{"formula": "monoclinic Na₃Sc₂AlO₆", "sg": "C2/m, monoclinic", "xc": "r²SCAN", "electron occupation of the 3d subshell per scandium atom": 1.2, "barycentre of the filled part of the Sc 3d band referenced to the valence band edge Ev [eV]": -2.11, "electron occupation of the 3p subshell per aluminum atom": 0.6, "barycentre of the filled part of the Al 3p band referenced to the valence band edge Ev [eV]": -3.06, "electron occupation of the 2p subshell per oxygen atom": 5.1, "barycentre of the filled part of the O 2p band referenced to the valence band edge Ev [eV]": -1.59}